borophosphosilicate glass with a 3:2:14 molar ratio of boron to phosphorus to silicon (model composition Si28B6P4O75), reaction B-O + H2S → B-SH + H-O of one molecule with one B-O bond, a single B–O bond of 1.37 Å picked for a low-lying TS, where the attacked B has 3 O neighbours and the leaving O has 1 B and 1 Si, inclined at 118° to the bond, with the molecule nearby before it reacts by r2SCAN+rVV10 (remark: the glass is a bond-switching model) -> attacked-B Bader charge 2.41 e, QTAIM charge of the leaving O atom -1.62 e, AIM charge on the sulfur atom from the reactant molecule 0.09 e, AIM charge on the hydrogen atom being transferred -0.04 e
amorphous indium-zinc oxide (1:2 In:Zn), H atom (neighbours Zn at 1.64 Å (which has 3 O), Zn at 1.73 Å (3 O); nearest O at 2.58 and 2.68 Å) at an O vacancy with one H 3.9 Å away (charge 0; as H on metal; the missing O was bonded to 1 In and 3 Zn; the metals nearest to the vacant site are In at 1.9 Å, Zn at 1.9 Å, In at 2.4 Å, In at 2.6 Å and Zn at 3.2 Å) by LAK on r2SCAN geometries (remark: a learned potential made the glass; it may ionize in a larger cell; this form is never the stable one in HSE06) -> integrated s spin density within the atom's PAW sphere 0.002 electrons
adsorbate-free monoclinic HfO2(001) surface, ordered monolayer of the sulfonic acid C6H6O3S (R-SO3H → RSO3* + H*, R = phenyl, H* on a surface anion), molecular coverage 2.53 nm⁻², 2 per periodic cell by r2SCAN+rVV10 on rev-vdW-DF2 geometries (remark: this kind of calculation missed its lab check; such changes were mostly too negative; the surface may rebuild to a lower form; includes a rearrangement of the surface) -> Φ_coated − Φ_uncoated (step in E_vac at zero band bending) -0.88 eV
[Ti(H2PO4)(H2O)5]²⁺ complex in water, octahedral, doublet, ligand bound by 1 phosphoryl O, protonated at phosphoryl O ×2; ligand, in any protonation state: phosphate by ωB97M-V/SMD//B3LYP-D4 with 12 explicit outer waters -> net IAO charge on the outer-sphere waters 0.85 e
niobium disilicide [P6222, no. 180], copper impurity atoms dissolved, rich limits from the elemental reference phases or the onset of spontaneous vacancy formation, neglecting secondary compound phases by optB86b-vdW on r2SCAN geometries (remark: not checked against measurements) -> Nb-rich equilibrium activation enthalpy of interstitial diffusion, with its most stable site as the zero of energy 3.28 eV, Si-rich equilibrium activation enthalpy of interstitial diffusion, with its most stable site as the zero of energy 2.48 eV
antipolar orthorhombic (Pbca) Hf0.5Zr0.5O2 with Gd on 12.5% of the cation sites and compensating vacancies on 3.12% of the O sites, clamped to the polar phase's (111) plane at 0% biaxial strain, in its own lowest orientation, one quasi-random Hf14Zr14Gd4O62 cell by LDA (remark: not checked against measurements; 4f levels left out) -> theoretical energy gap (counting any defect levels) 3.8 eV
ruthenium monoaluminide [Pm-3m, no. 221], free-standing (111) slab, 1.12 nm thick,, 13 atomic layers, Al-terminated on both sides, ordered O adlayer of 6.5 atoms/nm² on the top surface, T = 300 K, transport along [10-1] by r²SCAN (remark: not checked against measurements) -> Sharvin conductance per unit width with EF shifted by -0.2 eV 12.1 G₀/nm, Sharvin conductance per unit width with EF shifted by -0.1 eV 11.8 G₀/nm, Sharvin conductance per unit width with EF shifted by +0.1 eV 9.95 G₀/nm, Sharvin conductance per unit width with EF shifted by +0.2 eV 9.34 G₀/nm
clean Ge(111)-2x2, adatom model, reaction SiH2Br2(g) → SiH2Br* + Br* (dissociative adsorption; SiH2Br goes to the Ge rest atom and Br to the Ge adatom) at an adatom and the nearest rest atom (bare Ge and bare Ge), periodic surface cell, 1.66 nm² by transition-state theory on HSE06-D3(BJ)//r2SCAN+rVV10 (remark: r2SCAN+rVV10 missed its lab check on barriers) -> common logarithm of the barrier-crossing frequency per free site, in s⁻¹, from the gas at 1 Torr and 300 °C 3.3, common logarithm of the barrier-crossing frequency per free site, in s⁻¹, from the gas at 1 Torr and 400 °C 2.9, common logarithm of the barrier-crossing frequency per free site, in s⁻¹, from the gas at 1 Torr and 500 °C 2.6, log10(k/s⁻¹) from the adsorbed state at 300 °C 9.3, log10(k/s⁻¹) from the adsorbed state at 400 °C 9.6, log10(k/s⁻¹) from the adsorbed state at 500 °C 9.9
pre-reactive complex for gas-phase ligand exchange between BHBr2 and AlH3 to form BH2Br and AlH2Br, singlet spin state by PW6B95-D3(BJ)//ωB97X-D3(BJ) (remark: not checked against measurements) -> H − H(separated reactants) at 298 K -99.4 kJ mol⁻¹
clean (110) surface of tungsten, Si atom (bonded to 2 H, and to 3 W of the surface) of intact adsorbed Si2H6, adsorbate coverage of 0.88 per nm² by r2SCAN ΔSCF on r2SCAN+rVV10 geometries (remark: its lab check passed, but had no case like this; partly dissociated, with a bond stretched by over 18%; at best metastable, as a reacted form is lower) -> EB(Si 2p3/2) (EF = 0, calibrated to one experimental line) 99.94 eV
amorphous Al2O3 on amorphous InGaZnO4, O atom (bonded to 1 Ga at 1.90 Å, 1 Zn at 1.97 Å and 2 In at 2.15 to 2.25 Å; 3.2 Å from the defect's centre; 7.0 Å into the amorphous InGaZnO4 from the other interface) at an O vacancy with added 2 H (charge +2; 6.8 Å into the amorphous InGaZnO4 from the interface) in a stack by HSE (remark: one small model of the interface; includes a wider rearrangement of the stack; atoms move off their sites) -> ground-state IAO charge of O -0.95 e
the third transition state in the aqueous cleavage of the Si-Si bond of SiH-Si at a corner of a ten-atom cage cut from silicon and capped with H, as on a (111) face (a cluster model of silicon) by HF2⁻ with NH4⁺, 3 further explicit waters, etchant at 1 mol/L, its parts already together, associative path; at this point: 2 H transfers by ωB97M-V/SMD//B3LYP-D4 -> Wiberg bond index (WBI) for the Si-Si bond to the departing group 0.04, q_IAO(central Si) 0.71 e, intrinsic atomic orbital (IAO) charge of the departing silicon -0.14 e
an O vacancy near the interface of SiO2 on Si(001) (model 2), 5.2 Å into the amorphous SiO2 from interface 1 by HSE (remark: one site in one model; a metastable level; this method missed its lab check) -> (+2/+1) charge transition level above the Si VBM 0.50 eV
platinum dialuminide [Fm-3m, no. 225], site-exchange disorder, LRO parameter 0.00, ordered = 1, random = 0, no phonons, orientation-averaged by LDA + Kubo-Greenwood on PBEsol geometries (remark: not checked against measurements; the lattice partly rebuilt itself on relaxing; a cell changed shape, which a film might not allow) -> ρ0 144 μΩ-cm
(0001) surface of AlN with three fluorine atoms for every four outermost aluminum atoms, surface Al atom (bonded to 3 N, and to C of the adsorbate; 1.7 Å below the adsorbate-free surface's top heavy atom) beside intact adsorbed AlMe2Cl, adsorbate coverage of 1.00 per nm² by PBEsol ΔSCF on r2SCAN+rVV10 geometries (remark: its lab check passed, but had no case like this; the slab has an unscreened polarization field; the slab's own field lowers the top's lines by roughly 0.55 eV against the substrate's; at best metastable, as a reacted form is lower; a bond of the surface opens) -> Al 2p3/2 binding energy shift relative to the substrate peak 0.02 eV
amorphous Ta60Al15N25 (a-Ta60Al15N25), structure obtained by quenching the liquid by r2SCAN on PBEsol geometries (remark: a learned potential made the glass) -> approximate Ta contribution to the projected density of states at the Fermi level 93 %, approximate Al contribution to the projected density of states at the Fermi level 2 %, approximate N contribution to the projected density of states at the Fermi level 5 %
bare diamond(100), with symmetric dimers (2×1), O atom (bonded to H and C; donating an H bond to O) of intact adsorbed acetylacetone (enol), coverage 0.99 per nm² by r2SCAN ΔSCF on r2SCAN+rVV10 geometries (remark: not checked against measurements; at best metastable, as a reacted form is lower) -> O 1s CLS relative to the O bonded to H and C in gas-phase acetylacetone (Hacac) -1.27 eV, initial-state part of the O 1s shift (relative to O bonded to H and C in gaseous Hacac) -0.21 eV, final-state (screening) part of the O 1s shift (relative to O bonded to H and C in gaseous Hacac) -1.06 eV
gaseous PtCl2(PMe3), name: dichloro(trimethylphosphine)platinum by binary-encounter-Bethe (BEB) theory on Hartree-Fock orbitals with an ωB97M-V threshold (remark: not checked against measurements) -> total EI cross section (70 eV) 23.6 Å², total EI cross section (100 eV) 22.9 Å², total EI cross section (200 eV) 18.1 Å², total EI cross section (500 eV) 10.6 Å², total EI cross section (1000 eV) 6.41 Å²
CH3CH2O on Cl/Ru(0001) at an Cl precoverage of 5.9 atoms/nm², cell cross-section 1.02 nm^2 by r2SCAN+rVV10//rev-vdW-DF2 (remark: the same calculation in rev-vdW-DF2 missed its lab check on clean surfaces) -> formation energy relative to CH4(g), H2O(g) and H2(g) 1.21 eV, coverage-induced change in adsorption energy from the clean surface (positive if weaker) 0.49 eV
HfZrO4 [Pc], Mg on Hf's site next to N on O's site, polar orthorhombic phase, Hf and Zr in alternate (001) planes, charge +2, spin 1/2, on the O site with 2 Hf and 1 Zr at a mean 2.11 Å, about C1 symmetry, nucleus: Mg with 6 O at 1.93 to 2.33 Å and 1 N at 2.30 Å, part of the defect, 2.3 Å from the atom with the most spin by DD-PBE0 on HSE06 geometries (remark: the isotropic part lacks core polarization) -> ²⁵Mg isotropic hyperfine coupling constant 1.49 MHz, axial component b of the ²⁵Mg hyperfine tensor (A∥ = A_iso + 2b) 0.18 MHz
amorphous In-Ga-Zn oxide (In:Ga:Zn = 5:1:6), In atom (neighbours O at 2.17, 2.18, 2.19, 2.21 and 2.31 Å; nearest metal Ga at 2.91 Å; 2.02 Å from the defect) at an O vacancy holding one H (charge 0; as H on metal; the missing O was bonded to 1 In, 1 Ga and 2 Zn; nearest metals Ga at 1.6 Å, In at 2.0 Å, Zn at 2.6 Å, Zn at 2.7 Å and Zn at 2.7 Å) by r²SCAN (remark: not checked against measurements; a learned potential made the glass; it may ionize in a larger cell; this method's Ga and In couplings were 30 to 70% too small in two measured radicals; the isotropic part lacks core polarization; this form is never the stable one in HSE06) -> A_iso(¹¹⁵In) 1652 MHz, weakest principal hyperfine coupling to the indium-115 nucleus 1600 MHz, A_mid(¹¹⁵In) (hyperfine principal value of intermediate magnitude) 1601 MHz, largest-magnitude eigenvalue of the In-115 hyperfine matrix 1754 MHz
O2/NiO(100) adsorption system with a bare substrate, non-dissociative adsorption, θ = 0.73 nm⁻² by r2SCAN+rVV10 (remark: no Hubbard U) -> d_min(O_ads-Ni_surf) 1.96 Å, largest change in O-O bond length on adsorption 0.026 Å
amorphous indium-gallium oxide (2:1 In:Ga), Ga atom (bonded to 5 O; 3.88 Å from the defect) at an O vacancy holding one H (charge -1; as H on metal; the missing O was bonded to 1 In and 2 Ga; nearest metals In at 1.5 Å, Ga at 2.1 Å, Ga at 2.1 Å, In at 3.2 Å and Ga at 3.4 Å) by HSE06 on r2SCAN geometries (remark: such values missed their lab check; a learned potential made the glass; the structure isn't a minimum in HSE06; it may ionize in a larger cell; metals trap two of the electrons, and in HSE06 such forms are almost never as stable as charge +1) -> ⁷¹Ga quadrupolar coupling constant C_Q 15.3 MHz
clean Si0.5Ge0.5(100) p(2×2) with asymmetric dimers, etch step (*Ge)2(*SiF)GeF → (*Ge)2GeF2 + *Si (F moving from its neighbour; once the site has reacted with 1 F2), supercell cross-section 1.22 nm² by RPBE//r2SCAN+rVV10 (remark: r2SCAN+rVV10 missed its lab check on barriers; one random arrangement of the alloy) -> activation barrier 2.33 eV, Ea (reverse) 0.06 eV